The reaction GeCl3* → GeCl2* + Cl* (decomposition of an adsorbed fragment; the group's Cl moves to a surface Ge atom that is two bonds from its site, and its Ge atom bonds to a surface Ge atom that is two bonds from its site) at the two atoms of one dimer (Ge-GeCl3 and Ge-Cl) on Ge monolayer on Si(001)-(2×1), bare except at the reaction site (periodic surface cell, 2.36 nm²) was studied in r²SCAN+rVV10, where its R(Cl-Ge) in the transition-state geometry, new bond equals 2.24 angstrom, its d(Ge–Ge) at the TS (bond formed) equals 3.82 angstrom, its d(Ge–Cl) at the TS (bond cleaved) equals 3.66 angstrom and its lower bound on the magnitude of the imaginary frequency at the transition state equals 78 cm⁻¹.